According to PET-OMat-S (machine-learned potential), Hf2Zr2NbC3N2 in Imm2, orthorhombic (-4.5% biaxial strain parallel to (100)) has an energy difference ΔE with respect to the unstrained lattice of 88.08 meV/atom and an average in-plane normal stress (+ tensile, − compressive) of -27.57 GPa.